| compound | theory | remark | ΔE_seg (reference: same defect in bulk NiAl, negative = segregation favored) [eV] |
|---|---|---|---|
| diffusion of the interstitial F along the Σ5 (210)[001] symmetric tilt grain boundary in CsCl-type NiAl | DFT-PBEsol | not checked against measurements | -2.04 |